Computed values

compound & symmetry & system & method & remark & result \\
\hline
CuIr₇ & Fm-3m, no. 225 & -1% biaxial strain in the (001) plane & hybrid DFT (HSE06) & - & density of electronic states g(E) within roughly 0.2 eV on either side of the Fermi level 0.694 states/eV per atom; strain energy per atom 5.502 meV atom⁻¹; average in-plane stress (tensile positive) -6.337 GPa \\
Ti₂MoSi₂ & P4/mbm, no. 127 & on the lattice of V2MoSi2 & TPSS & - & density of electronic states g(E) within roughly 0.2 eV on either side of the Fermi level 0.434 states/eV per atom \\
AgCuBi & I4/mmm, no. 139 & +2.4% uniaxial strain along [100], other dimensions held & SCAN+rVV10 & - & density of electronic states g(E) within roughly 0.2 eV on either side of the Fermi level 0.430 states/eV per atom; strain energy per atom 3.414 meV atom⁻¹; tension-positive uniaxial stress 2.629 GPa \\
cupric oxide & P4₂/mmc, no. 131 & +1.5% biaxial strain in the (110) plane & DFT (PBEsol) & - & density of electronic states g(E) within roughly 0.2 eV on either side of the Fermi level 0.558 states/eV per atom; average Fermi velocity 3.000 10⁵ m/s; strain energy per atom 1.967 meV atom⁻¹; average in-plane stress (tensile positive) 1.992 GPa \\
dicopper tin trisulfide & P-3m1, no. 164 & - & DFT (PBEsol) & - & density of electronic states g(E) within roughly 0.2 eV on either side of the Fermi level 0.558 states/eV per atom; Hill-averaged shear modulus GH 25.31 GPa; aggregate Young's modulus Y (VRH) 69.82 GPa; elastic stiffness coefficient c11 133.7 GPa; elastic stiffness coefficient c12 79.10 GPa; elastic stiffness coefficient c13 75.48 GPa \\
YRu₃B₂ & P6/mmm, no. 191 & on the lattice of URu3B2 & MS-B86bl & - & density of electronic states g(E) within roughly 0.2 eV on either side of the Fermi level 0.605 states/eV per atom \\
Ta4Pt5Pd & P4/mmm & +4.5% uniaxial strain along [100] & DFT (r2SCAN) & - & density of electronic states g(E) within roughly 0.2 eV on either side of the Fermi level 0.705 states/eV per atom; tension-positive uniaxial stress 9.401 GPa \\
Mn4FePtCo4 & P4mm & - & HISS & - & density of electronic states g(E) within roughly 0.2 eV on either side of the Fermi level 0.408 states/eV per atom; spin polarization near EF -39.48 %; largest on-site spin moment 4.173 μ_B \\
HfTa₃Cr₄ & P4/mmm, no. 123 & - & DFT (r2SCAN) & - & density of electronic states g(E) within roughly 0.2 eV on either side of the Fermi level 1.333 states/eV per atom \\
PdO₂F & C222₁, no. 20 & - & r²SCAN+SOC & - & density of electronic states g(E) within roughly 0.2 eV on either side of the Fermi level 0.461 states/eV per atom \\
Ta₅V₂ & I4/mmm, no. 139 & - & MS1 & - & density of electronic states g(E) within roughly 0.2 eV on either side of the Fermi level 1.416 states/eV per atom \\
PtCu₆Pb & P-6m2, no. 187 & - & r²SCAN-L & doubtful: the k-mesh, or the interpolation on it, may be too coarse & density of electronic states g(E) within roughly 0.2 eV on either side of the Fermi level 0.250 states/eV per atom \\